According to r2SCAN+rVV10, C5H4BrNO [Pna21, orthorhombic] has an electron effective mass along c of 3.7 m0, a conduction-band effective mass along a of 4.1 m0 and a me* along b of 41 m0.
At the r2SCAN level, RbInSnF6 [P312, trigonal] shows an electron eff. mass (ab plane) of 1.2 m0 and an electron effective mass along c of 0.98 m0.
At the r2SCAN+rVV10 level, ammonium hexachloropalladate [P21/c, monoclinic] shows a me* (⊥ ab) of 0.75 m0, a conduction-band effective mass along a of 0.76 m0 and a me* along b of 0.76 m0.
According to r2SCAN+rVV10, RbCuThS3 [Cmcm, orthorhombic] has a conduction-band effective mass along a of 0.68 m0, a me* along b of 1.3 m0 and an electron effective mass along c of 1.8 m0.
At the r2SCAN level, CsClF2 [Pnnm, orthorhombic] shows a conduction-band effective mass along a of 3.5 m0, an electron effective mass along c of 5.3 m0 and a me* along b of 15 m0.
According to r2SCAN+U, LiV3O6 [P1] has an effective electron mass at 19° to the a* axis of 5.5 m0, a me* at 14° from c of 6.2 m0 and an effective electron mass at 18° to the b* axis of 20 m0.
At the r2SCAN+U level, Fe6O7F5 [Pm, monoclinic] shows a me* along b of 0.76 m0, an effective electron mass m*e (∥ [101]) of 1.1 m0 and an effective electron mass m*e (∥ [10−1]) of 12 m0.
According to r2SCAN, CuScTeO6 [P42nm, tetragonal] has an electron eff. mass (ab plane) of 9.4 m0 and an electron effective mass along c of 16 m0.
According to r2SCAN+rVV10, RbNb4Br11 [Pmma, orthorhombic] has a me* along b of 1.6 m0, an electron effective mass along c of 2.2 m0 and a conduction-band effective mass along a of 12 m0.
According to r2SCAN, Ba5Ir2O10 [C2221] has a conduction-band effective mass along a of 10 m0, a me* along b of 13 m0 and an electron effective mass along c of 20 m0.
According to r2SCAN+rVV10, Cu2WS4 [P-42m] has an electron eff. mass (ab plane) of 1.3 m0 and an electron effective mass along c of 0.78 m0.
At the r2SCAN+rVV10 level, BaYAuTe2S [Cmcm, orthorhombic] shows a conduction-band effective mass along a of 0.36 m0, an electron effective mass along c of 0.79 m0 and a me* along b of 0.89 m0.
At the r2SCAN+rVV10 level, Rb2SmAcTe4 [P2/m, monoclinic] shows a me* along b of 0.47 m0, an electron effective mass along a direction 4° from [100] of 0.50 m0 and an electron effective mass in a direction tilted 4 degrees from the perpendicular to the ab plane of 0.78 m0.
According to r2SCAN+U+rVV10, Rb2MgMnCl6 [R-3m, rhombohedral] has an electron eff. mass (ab plane) of 7.2 m0.
According to r2SCAN+U, RbV(HPO3)2 [Cmc21] has a conduction-band effective mass along a of 1.5 m0.
At the r2SCAN+rVV10 level, BaAsS3 [P21/c, monoclinic] shows an effective electron mass at 25° to the a* axis of 1.2 m0, a me* along b of 5.1 m0 and a me* (5° from [10−1]) of 11 m0.